Simulation summary

- monoclinic HfO2, W incorporated on the Hf sublattice adjacent to interstitial H, charge -1, spin 1, about C1 symmetry, nucleus: O with 2 Hf at 2.04 to 2.06 Å and 1 W at 2.18 Å, 2.18 Å from the atom with the most spin: DD-PBE0 on HSE06 geometries (remark: the sign means little, as η is near 1) quadrupole coupling eQVzz/h of ¹⁷O 1.69 MHz
- monoclinic ZrO2 in P21/c, F incorporated on the O sublattice adjacent to Ti incorporated on the Zr sublattice, charge -1, spin 1, on the O site with 3 Zr at a mean 2.09 Å, about C1 symmetry, nucleus: O with 3 Zr at 2.11 to 2.22 Å and 1 Ti at 2.18 Å, 2.18 Å from the atom with the most spin: r2SCAN on HSE06 geometries quadrupole coupling eQVzz/h of ¹⁷O 0.48 MHz, net spin on the atom (in its Voronoi cell) 0.044 electrons
- α-Al2O3, Ca incorporated on the Al sublattice adjacent to an Al vacancy, charge -3, spin 1/2, about C1 symmetry, nucleus: O with 3 Al at 1.79 to 1.91 Å, 2.2 Å from the atom with the most spin: r2SCAN on HSE06 geometries quadrupole coupling eQVzz/h of ¹⁷O 5.62 MHz, net spin on the atom (in its Voronoi cell) 0.247 electrons
- ordered Hf0.5Zr0.5O2 in Pc, Sc incorporated on the Hf sublattice adjacent to Ti incorporated on the Hf sublattice, polar orthorhombic phase, Hf and Zr in alternate (001) planes, charge 0, spin 1/2, about C1 symmetry, nucleus: O with 1 Hf at 2.02 Å, 1 Zr at 2.13 Å and 1 Sc at 2.16 Å, 2.71 Å from the atom with the most spin: HSE (remark: a lower, rearranged state exists; the sign means little, as η is near 1) quadrupole coupling eQVzz/h of ¹⁷O -0.84 MHz, field-gradient asymmetry η 1
- rock-salt MgO, Na incorporated on the Mg sublattice adjacent to an O vacancy, charge 0, spin 1/2, about C4v symmetry, nucleus: O with 6 Mg at 2.09 to 2.14 Å, 3.67 Å from the atom with the most spin, mean of 4 alike: DD-PBE0 on HSE06 geometries (remark: the sign means little, as η is near 1) quadrupole coupling eQVzz/h of ¹⁷O -0.56 MHz